First-principles data

Task: estimate the DFT-PBEsol result for trigonal Br₆CsPbSb (P312, trigonal).
Answer: computed band-gap energy 2.7 eV

Task: estimate the HSE12s+SOC result for monoclinic Ag₂In₂SSe₄Zn (Cm, monoclinic).
Answer: mean atomic volume 26 A^3/atom

Q: What does DFT-HSE06 give for MgZrAuAg (F-43m)?
A: The softest optical mode frequency at q = 0 (negative if unstable) is 81.88 cm^-1.

Q: What does HSE12 give for tetragonal BC₂Mg₂ (I4/mmm, tetragonal)?
A: The softest optical mode frequency at q = 0 (negative if unstable) is 231.8 cm^-1.